SevenNet-0 (machine-learned potential) run on Co8Pt3 (C2/m) (remark: without LO-TO splitting) finished: ω_max(Γ) = 203 1/cm
PET-OMat-S (machine-learned potential) run on CsCl-type AgCd, (001) biaxial strain, ε = +1.5% (remark: without LO-TO splitting) finished: ω_max(Γ) = 122 1/cm
EAM (force field) run on Fe3Ni4 (R3) (remark: without LO-TO splitting) finished: ω_max(Γ) = 282 1/cm
PET-OMat-S (machine-learned potential) run on CdSn4Se5 (R-3m) (remark: without LO-TO splitting) finished: ω_max(Γ) = 155 1/cm